## amorphous InGaZnO4 of low density (5.24 g/cm³), O atom (bonded to 3 In; 3.80 Å from the defect) at an O vacancy holding one H (charge +1; as H on metal; the missing O was bonded to 2 In and 1 Zn; nearest metals In at 2.0 Å, In at 2.1 Å, Zn at 2.2 Å, Zn at 3.1 Å and Ga at 3.2 Å)
HSE06 on r2SCAN geometries results
remark: such values missed their lab check; a learned potential made the glass
electric quadrupole coupling constant C_Q of the O-17 nucleus: 2.04 MHz

## wurtzite AlN, O_N-O_N complex, ground-state configuration in each charge state
DD-r2SCAN results
remark: not checked against measurements
relaxation volume for q = -2, EF at the VBM: 10.1 Å3
charge-state -2 relaxation volume, Fermi level pinned to the conduction band edge: -3.9 Å3
formation energy shift per percent of tensile biaxial (001) strain, q = -2, at EF = EV: -441 meV/%
first derivative of the defect formation energy with respect to tensile strain, [100] uniaxial stress, q = -2, Fermi level pinned at the top of the valence band: -157 meV/%

## InP in No. 216, [111] tensile test at a constant confining pressure of 4 GPa, other stresses relaxed, stress and strain measured from the hydrostatically compressed state
r2SCAN meta-GGA results
remark: past the first instability in r2SCAN; on a coarse k-mesh that may miss the band edges
Eg at σ_max(r2SCAN): 0.00 eV

## β-Si3N4 in P63/m, interstitial C, charge +3, Cs symmetry, atom: the defect's C, with 3 N and 2 Si as neighbours
r2SCAN meta-GGA results
largest eigenvalue of the on-site force-constant matrix (all other atoms held fixed): 49.3 eV/Å²
on-site force constant along the intermediate principal axis (all other atoms fixed): 46.2 eV/Å²
self-force constant along the softest principal axis with the rest of the lattice frozen: 17.0 eV/Å²

## hydrogenated amorphous silicon nitride (a-SiN:H, 20 at.% H, Si44N62H26 supercell), one NO molecule, at one supercell's bottleneck, with a closest O–H contact of 2.04 Å and its centre 1.28 Å from the nearest atom of the empty host
r2SCAN+rVV10 results
remark: not checked against measurements; the glass is a bond-switching model; the search can miss sites where the gas takes an electron or reacts; for the intact gas, which may also react with the glass; the gas reacts beyond the saddle
gas permeation barrier, taken as the maximum insertion energy along the easiest path through the glass with respect to the free gas: 2.57 eV
migration barrier from the lowest-energy site to the highest saddle point on the most favorable path through the glass: 3.03 eV
zero-point contribution to the permeation barrier: 0.06 eV

## tetragonal P42/nmc phase of Hf0.5Zr0.5O2 with Al (6.25% of cation sites) and Y (6.25% of cation sites), charge-balanced by vacancies on 3.12% of the O sublattice, fully relaxed, single Hf14Zr14Al2Y2O62 SQS
r2SCAN+rVV10 results
remark: this method missed its lab check; the tetragonal cell is distorted, and is tetragonal only on average
mean static dielectric constant at fixed strain: 26.8
ε_min^S (static, smallest principal value): 23.7
intermediate principal static κ at fixed strain: 26.3
largest principal static dielectric constant at fixed strain: 30.4

## gas-phase dissociative ionization e⁻ + SiF2(OtBu) → SiF(OtBu) + F⁺ + 2 e⁻
B2GP-PLYP-D3(BJ)//ωB97X-D3(BJ) results
remark: not checked against measurements
thermodynamic threshold energy at 0 K: 21.90 eV

## ligand-exchange pathway from ZrCl4 + SiH(CH3)3 to ZrHCl3 + SiCl(CH3)3 in the gas phase
transition-state theory with Eckart tunneling on PBE0-D3(BJ)//ωB97X-D3(BJ) results
remark: not checked against measurements
log₁₀ of the rate coefficient in cm³ molecule⁻¹ s⁻¹ at 100 °C in the high-pressure limit: -26.4
log₁₀ of the rate coefficient in cm³ molecule⁻¹ s⁻¹ at 200 °C in the high-pressure limit: -23.9
log₁₀ of the rate coefficient in cm³ molecule⁻¹ s⁻¹ at 300 °C in the high-pressure limit: -22.2
log₁₀ of the rate coefficient in cm³ molecule⁻¹ s⁻¹ at 400 °C in the high-pressure limit: -21.1